Computed values

When sulvanite (Cu3VS4) is calculated with the RPA on formation and cohesion (on r²SCAN's orbitals), the formation energy by the RPA is -0.65 eV per atom.
When triclinic CaAsP2 [P-1, #2] is calculated with the RPA on formation and cohesion (on r²SCAN's orbitals) (remark: from grey As), the formation energy by the RPA is -0.67 eV per atom.
When trigonal calcium magnesium arsenide CaMg2As2 [P-3m1, #164] is calculated with the RPA on formation and cohesion (on r²SCAN's orbitals) (remark: from grey As), the formation energy by the RPA is -1.11 eV per atom.
We ran the RPA on formation and cohesion (on r²SCAN's orbitals) on hexagonal zirconium aluminum carbide Zr3Al3C5 [P6_3/mmc, #194] (remark: from hcp Zr) and found that its formation energy by the RPA is -0.729 eV per atom.
We ran the RPA on formation and cohesion (on r²SCAN's orbitals) on cubic Laves phase LaPt2 and found that its formation energy by the RPA is -1.061 eV per atom.
When orthorhombic strontium palladium antimonide SrPdSb [Pnma, #62] is calculated with the RPA on formation and cohesion (on r²SCAN's orbitals), the formation energy by the RPA is -0.96 eV per atom and the cohesive energy by the RPA is 3.58 eV per atom.
When monoclinic ordered ZrSe1.5S1.5 [Pm, #6] is calculated with the RPA on formation and cohesion (on r²SCAN's orbitals) (remark: from hcp Zr), the formation energy by the RPA is -1.32 eV per atom.
We ran the RPA on formation and cohesion (on r²SCAN's orbitals) on Heusler Co2TaGa (remark: from ferromagnetic hcp Co) and found that its formation energy by the RPA is -0.302 eV per atom.
We ran the RPA on formation and cohesion (on r²SCAN's orbitals) on orthorhombic magnesium tin oxide MgSn2O5 [Cmcm, #63] (remark: from white Sn) and found that its formation energy by the RPA is -2.18 eV per atom.
We ran the RPA on formation and cohesion (on r²SCAN's orbitals) on rhombohedral lithium lanthanum zinc silicide Li2LaZn2Si2 [R-3m, #166] and found that its formation energy by the RPA is -0.458 eV per atom.
We ran the RPA on formation and cohesion (on r²SCAN's orbitals) on monoclinic Rb2GeS3 [C2/m, #12] and found that its formation energy by the RPA is -1.14 eV per atom.
When orthorhombic lanthanum cobalt carbide LaCoC2 [Amm2, #38] is calculated with the RPA on formation and cohesion (on r²SCAN's orbitals) (remark: from ferromagnetic hcp Co), the formation energy by the RPA is -0.28 eV per atom.
When trigonal strontium calcium antimonide SrCa2Sb2 [P-3m1, #164] is calculated with the RPA on formation and cohesion (on r²SCAN's orbitals), the formation energy by the RPA is -1.18 eV per atom and the cohesive energy by the RPA is 3.20 eV per atom.
We ran the RPA on formation and cohesion (on r²SCAN's orbitals) on orthorhombic Rb2P2S6 [Immm, #71] and found that its formation energy by the RPA is -0.81 eV per atom.
When half-Heusler LiZnP is calculated with the RPA on formation and cohesion (on r²SCAN's orbitals), the formation energy by the RPA is -0.504 eV per atom and the cohesive energy by the RPA is 2.46 eV per atom.
We ran the RPA on formation and cohesion (on r²SCAN's orbitals) on hexagonal iridium gallium tin boride Ir6Ga3Sn2B2 [P-62m, #189] (remark: from white Sn) and found that its formation energy by the RPA is -0.40 eV per atom.